Simulation summary

When interstitial B at the metastable form of the coincidence interface of RuAl(110) with O-terminated α-quartz SiO2(0001) (one solute atom per 1.26 nm², matched at 10:6 surface cells, rotated by 0°, SiO2 strained by 1.1% and -1%) is calculated with r2SCAN meta-GGA (remark: not checked against measurements; an idealized interface, with no sites tried inside the SiO2; the partner has distorted; the clean interface may be only metastable; it's nearly two separate defects in one place; may depend strongly on the coverage; may not be fully relaxed; the host has moments that may be an artifact; the interface was relaxed in a higher electronic state), the segregation energy at the most stable site, relative to an interstitial site in bulk RuAl (negative = favourable) is -2.14 eV.